RuNiGe2(100) surface (#31), d_slab = 6.3 Å by DFT (LDA) (remark: doubtful: it includes the strain energy of another functional's geometry) => surface energy 1.96 J/m²